formula, symmetry, case, method, remark, work function [eV]
Mg3IrGa3Ge2, "P-62m, hexagonal", "(10-10) face, 11.8 Å thick film", MGGAC, doubtful, 4.1
TaPd3, -, "(10-10)-oriented film, ~14 Å thick ({10-10} of the parent hexagonal lattice), outermost Pd replaced by Au", WC, -, 4.9
Ca2Pd2Ge, "C2/c, monoclinic", "(100) face, 9.4 Å thick film", r²SCAN, -, 2.9
BaCu2Si, "P6_3/mmc, hexagonal", "(11-20) face, 10.3 Å thick film", r2SCAN+SOC, -, 2.8
CuZn2Al, "I4/mmm, tetragonal", "(100) face, 7.5 Å thick film", rev-vdW-DF2, -, 4.6
FeCoNi, -, "(001)-oriented film, approximately 11 Å thick, indexed in the ordered unit cell, with Mn on the outermost Fe sites", HSE06, -, 3.8
Hf4ZrS4Se6, -, "Sb substituting for Se (site 4 of 6) in a sheet, 16.7% Sb", HSE06, doubtful, 5.7
Pt3Cu2In, "Cmmm, orthorhombic", "(010) face, 18.1 Å thick film", HSE06, -, 4.7